nickel monoaluminide in Pm-3m, no. 221, substitutional In impurity at the Ni site by PBEsol on r²SCAN geometries (remark: not checked against measurements) → solution energy of In relative to bulk In and bulk Ni 3.13 eV